Computed values

When the aqueous cleavage of the In-O bond of In(OH)F(H2O)-OIn(OH)2(H2O) (a cluster model of In2O3) by H2O2 (keeping its O-O bond) (3 further explicit waters, etchant at 1 mol/L, a path on which the metal first binds the new group) is calculated with ωB97M-V/C-PCM//B3LYP-D4 (remark: this method missed its lab check; the metal has fewer neighbors than in many solids, so may react far more easily than its film; the metal may hold too few waters; ωB97M-V's barriers on metals are below measured ones; forms with a further bridge, which can be much lower, were left out), the largest free energy barrier at 25 °C measured from the reactants or any preceding minimum is 51.0 kJ mol⁻¹ and the common logarithm of the transition-state theory (TST) rate per bond per second in 1 molar etchant at 25 °C is 3.9.
When Ge-H cleavage by H2O(l) in GeH₃-H (3 additional explicit water molecules, pure water, direct pathway without an adduct) is calculated with PBE0-D3(BJ)/SMD//B3LYP-D4 (remark: this method missed its lab check; ωB97M-V's barriers for Ge and SiGe are far above those from measured etch rates), the largest free energy barrier at 25 °C measured from the reactants or any preceding minimum is 175.0 kJ mol⁻¹ and the base-10 logarithm of the per-bond Eyring rate (s⁻¹) in neat water at 25 °C is -17.9.